Crystal; Symmetry; System; Theory; Remark; Heat of formation [eV atom⁻¹]
intermetallic FeZn₆; Fm-3m; FM spin arrangement; MS2; -; 0.02
Sn₅Ge₁₀C; P3m1; -; AM05; doubtful: it includes the strain energy of another functional's geometry; 0.29
lanthanum nickel copper silicide La₂NiCuSi₄; Amm2; -; MS-B86bl; doubtful: it includes the strain energy of another functional's geometry; -0.70
cesium rubidium strontium hydride CsRbSrH₄; Cmcm; -; SCAN+rVV10; -; -0.42
intermetallic Zr₂Ag₂Mg₃Sn; Fmmm; -; r2SCAN meta-GGA; -; -0.15
intermetallic MnPt₅; Amm2; -; PET-OMat-S (machine-learned potential); -; -0.17
intermetallic Zr₃Fe₂Cu; P4/mmm; -; TM; doubtful: it includes the strain energy of another functional's geometry; -0.15
Ti2V2C3N; R-3m; -; vdW-DF2; -; -0.90
intermetallic MnFe₃Co₃Pt; P4mm; -; GGA-PBEsol; not the ground state; 0.02
calcium bismuth tin oxide CaBi₂SnO₆; P-6m2; -; HSE06 hybrid DFT; -; -1.51
AuCu2GaS4; P1; -; GGA-PBEsol; -; -0.32
tantalum tungsten telluride TaW₃Te₈; P-6m2; -; N12; doubtful: it includes the strain energy of another functional's geometry; -0.22
intermetallic TaNb₆Co₆; R-3m; -; vdW-DF-cx; doubtful: it includes the strain energy of another functional's geometry; -0.24
MgLaNO; Pca2₁; -; GGA-PBEsol; -; -2.04
CaBi2TiO6; R3; -; SevenNet-l3i5 (machine-learned potential); -; -2.14
Cd₃Be₂S₃Te₂; I-4m2; -; PET-OMAD-S (machine-learned potential); -; -0.51